## monoclinic Al₆AsIn₂PSb₆ (space group Cm)
HSE06 hybrid DFT results
energy of mixing from InAl3AsSb3 and InAl3PSb3 in the Pm structure: 0.157 meV/atom